First-principles data

r2SCAN run on Hf9C2N8 (space group P-1) finished: bulk modulus K = 247 GPa
r2SCAN run on GaRh2O6 (space group P42/mnm) finished: bulk modulus K = 242 GPa